Compound; Space group; Case; Functional; Result
MoPd2; Immm; -; DFT (r2SCAN); volume 14.8 Å³ per atom
AuPtTi2; P4/mmm; on the lattice of Ti2PtPd; HISS; "density of states within about 0.2 eV of the Fermi level 0.440 states/eV per atom; spin polarisation near the Fermi level 18.19 %; largest spin moment on one atom 0.899 μB"
Cd5STe4; R3m; -; r2SCAN+rVV10; formation energy -0.55 eV per atom
InYSe3; P3m1; -; r2SCAN+rVV10; electron effective mass 0.19 electron masses
B2SiGe3P2; C2; -; DFT (PBEsol); formation energy -0.05 eV per atom
lead antimonate; Imma; -; DFT (LDA); hole mass (harmonic mean over directions) 1.523 m_e
V2InLuO8; I-4; -; optB86b-vdW; formation energy -2.69 eV per atom
MgCuP; F-43m; -; MACE-MPA-0+D3(BJ) (machine-learned potential); "longitudinal speed of sound in a polycrystal 6.012 km/s; transverse speed of sound in a polycrystal 3.210 km/s; elastic Debye temperature 429.1 K"